First-principles data

crystal & system & method & work function [eV] \\
\hline
lanthanum monoxide (LaO) & (110) thin film, thickness ~10 Å, Lu replacing the outermost La atoms & r²SCAN & 2.93 \\